| Compound | Space group | System | Method | Remark | Mean inverse phonon lifetime at 2 THz from the defect mass difference alone [ns⁻¹] | Mean inverse phonon lifetime at 3 THz from the defect mass difference alone [ns⁻¹] | Mean inverse phonon lifetime at 4 THz from the defect mass difference alone [ns⁻¹] | Mean inverse phonon lifetime at 6 THz from the defect mass difference alone [ns⁻¹] | Mean inverse phonon lifetime at 8 THz from the defect mass difference alone [ns⁻¹] | Mean inverse phonon lifetime at 12 THz from the defect mass difference alone [ns⁻¹] |
|---|---|---|---|---|---|---|---|---|---|---|
| 3C-silicon carbide | F-43m | beryllium substitutional on carbon, neutral defect with 2 unpaired electrons, concentration 1 × 10²⁰ cm⁻³ | PBEsol (partly with r²SCAN force constants) + T-matrix and Boltzmann transport | the same calculation in r2SCAN missed its lab check; leaves out scattering by the defect's spin or reorientation; from a small supercell, whose images affect the defect strongly | 0.00084 | 0.0044 | 0.015 | 0.084 | 0.38 | 0.41 |